Simulation summary

We ran GGA-PBEsol on trigonal AlTlPAs (space group No. 156) (cell parameters taken from InAlPAs) and found that its mean distance to the nearest neighbour is 2.464 Å and its mean distance from the Tl site to its 4 nearest neighbours is 2.585 Å.